Simulation summary

| Formula | Space group | Theory | States at the Fermi level per eV per atom of its element (La 5d) | States at the Fermi level per eV per atom of its element (La 4f) | States at the Fermi level per eV per atom of its element (Ni 3d) | States at the Fermi level per eV per atom of its element (Sn 5s) | States at the Fermi level per eV per atom of its element (Sn 5p) |
|---|---|---|---|---|---|---|---|
| LaNiSn | P-62m | DFT-r2SCAN | 0.26 | 0.025 | 0.19 | 0.021 | 0.13 |